Simulation summary

We ran HSE06 hybrid DFT on diffusion of the Sn(Ti)-v(Ti) complex in O₂Ti (No. 136) (rutile, charge state -4) and found that its migration barrier (along [0 0 1]) is 2.24 eV and its top of the highest hop in which the guest moves is 2.24 eV.
We ran HSE06 hybrid DFT on interstitial Al diffusion in SZn (No. 216) (zinc-blende, charge state +3) (remark: In r2SCAN a form with the displaced host atom further from the guest, or the host further rearranged, lies up to 0.3 eV below the lowest compact form) and found that its migration barrier (in all three dimensions) is 1.72 eV.
We ran CCSD(T) embedded in RPA+ on interstitial Be diffusion in HfO₂ (polar orthorhombic, charge state +2) (remark: this method missed its lab check) and found that its migration barrier (along [0 0 1]) is 0.88 eV.
We ran CCSD(T) embedded in RPA+ on interstitial P diffusion in BN (zinc-blende, charge state -1) (remark: The r2SCAN search in the smaller supercell gave a path whose top lies 0.3 eV above this path's highest saddle in that same cell; this method missed its lab check) and found that its migration barrier (in all three dimensions) is 5.69 eV.
When Ag vacancy (v(Ag)) diffusion in Ag (path: the easiest) is calculated with r2SCAN on a learned potential's paths, the migration barrier is 0.61 eV.
We ran RPA+ on HSE06's orbitals on Sn vacancy (v(Sn)) diffusion in O₂Sn (rutile, charge state -4) (remark: In 72 sites r2SCAN's value is 3.32 eV, so it may not be converged with the cell's size; r2SCAN's value in the smaller cell, where this and the later corrections are taken, differs from the larger cell's by 0.36 eV; not checked against measurements) and found that its migration barrier (one hop, over the second shortest distance, 3.73 Å) is 3.07 eV.
We ran r2SCAN meta-GGA on interstitial Ge diffusion in AsGa (charge state +2) and found that its migration barrier (in all three dimensions) is 1.35 eV.
When interstitial Sn diffusion in N₂OSi₂ (No. 36) (orthorhombic, charge state +2) is calculated with r2SCAN meta-GGA, the migration barrier (along [0 0 1]) is 0.96 eV.
When interstitial Se diffusion in CoSe₈Ta₈ (No. 62) (path: the easiest) is calculated with r2SCAN on a learned potential's paths, the migration barrier is 0.45 eV.
When interstitial Ge diffusion in Si (charge state +2) is calculated with r2SCAN meta-GGA (remark: In r2SCAN, at the highest saddle, a mostly empty level lies below the host's valence edge, so the defect may not quite hold this charge there), the migration barrier (in all three dimensions) is 1.44 eV.
When Se migration by the interstitial mechanism in In4Se3 (Pnnm) (path: the easiest) is calculated with HSE06 on a learned potential's paths, the migration barrier is 0.82 eV.
We ran HSE06 on a learned potential's paths on Ag migration by the interstitial mechanism in AgHgSI (Pmma) (charge: 1, path: the easiest) and found that its migration barrier is 0.09 eV.
We ran r2SCAN meta-GGA on O migration by the interstitial mechanism in W (Im-3m) (bcc) and found that its migration barrier (in all three dimensions) is 0.14 eV.
We ran RPA+ on HSE06's orbitals on B migration by the vacancy mechanism in SiC (3C, on Si's site, paired with a vacancy of Si, charge 0, unpaired electrons: 1) (remark: The program warned of lost_moment; this method missed its lab check) and found that its migration barrier (in all three dimensions) is 7.70 eV.
When Ga migration by the vacancy mechanism in ZnO (wurtzite, on Zn's site, paired with a vacancy of Zn, charge -1) is calculated with RPA+ on HSE06's orbitals (remark: this method missed its lab check), the migration barrier (within the (0 0 1) plane) is 1.55 eV.
We ran HSE06 hybrid DFT on interstitial Cl diffusion in MoS₂ (bulk 2H, charge state -1) (remark: r2SCAN's barrier changed by -0.26 eV from the smaller supercell to the larger, so it may not be converged in the cell's size; r2SCAN's value in the smaller cell, where this and the later corrections are taken, differs from the larger cell's by 0.25 eV; this method missed its lab check) and found that its migration barrier (within the (0 0 1) plane) is 1.27 eV.
When O vacancy (v(O)) diffusion in In₂O₃ (bixbyite, charge state +2) is calculated with HSE06 hybrid DFT (remark: not checked against measurements), the migration barrier (one hop, over the second shortest distance, 2.83 Å) is 1.17 eV.
When interstitial C diffusion in O₃Y₂ (bixbyite, charge state -2) is calculated with RPA+ on HSE06's orbitals (remark: this method missed its lab check), the migration barrier (along [0 1 0]) is 1.43 eV.
We ran r2SCAN+rVV10 on a learned potential's paths on Ge vacancy (v(Ge)) diffusion in α-GeS (ion charge: 2, path: the easiest) and found that its migration barrier is 0.91 eV.
We ran HSE06 hybrid DFT on N migration by the interstitial mechanism in SrTiO3 (tetragonal, charge -1) (remark: this method missed its lab check) and found that its migration barrier (in all three dimensions) is 1.35 eV.
When interstitial Fe diffusion in ordered Hf₀.₅Zr₀.₅O₂ (ordered ferroelectric, charge state 0, unpaired electrons: 2) is calculated with RPA+ on r2SCAN's orbitals (remark: this method missed its lab check), the migration barrier (along [1 0 0]) is 1.70 eV.
We ran r2SCAN on a learned potential's paths on interstitial Pb diffusion in ordered PbZr₀.₂₅Ti₀.₇₅O₃ (No. 107) (ion charge: 2, path: the easiest) and found that its migration barrier is 0.12 eV.
When Zr migration by the vacancy mechanism in Al2O3 (C2/m) (θ-phase, on Al's site, paired with a vacancy of Al, charge -2) is calculated with HSE06 hybrid DFT, the migration barrier (along [0 1 0]) is 2.44 eV.
When diffusion of the Be(Ca)-v(Ca) complex in CaF₂ (No. 225) (fluorite-type, charge state -2) is calculated with HSE06 hybrid DFT, the migration barrier (in all three dimensions) is 1.65 eV and the top of the highest hop in which the guest moves is 0.90 eV.